Calculated properties

orthorhombic LiVO(PO4), T/K = 600 / r²SCAN+U / median mean free path of heat carriers 4.3 nm / median group velocity of heat-carrying phonons 3.7 km s⁻¹ / median relaxation time of heat-carrying phonons 1.3 ps